Calculated properties

Within r2SCAN+rVV10, an unsupported (112) nanosheet comprising 8 cationic layers of t-HfO2 (P42/nmc) (indexed on a 3.6 × 3.6 × 5.2 Å cell, with 3 × (O added as a peroxide) on each face per 36 Å² cell) (remark: not checked against measurements; it may have no barrier to the lower form; only metastable) is found to have an average bond length in cation layer 1 from the surface (averaged over both surfaces) of 2.133 Å, an average bond length in cation layer 2 from the surface (averaged over both surfaces) of 2.115 Å, an average bond length in cation layer 3 from the surface (averaged over both surfaces) of 2.171 Å and an average bond length in cation layer 4 from the surface (averaged over both surfaces) of 2.129 Å.
Within r2SCAN+rVV10, an unsupported (110) nanosheet comprising 6 cationic layers of t-Hf0.5Zr0.5O2 (P42/nmc) (indexed on a 3.6 × 3.6 × 5.2 Å cell, Hf and Zr in alternate planes, at +1.5% biaxial strain, bare, held to its symmetry) (remark: not checked against measurements; keeps its phase only while its symmetry is held) is found to have an average bond length in cation layer 1 from the surface (averaged over both surfaces) of 2.090 Å, an average bond length in cation layer 2 from the surface (averaged over both surfaces) of 2.150 Å and an average bond length in cation layer 3 from the surface (averaged over both surfaces) of 2.147 Å.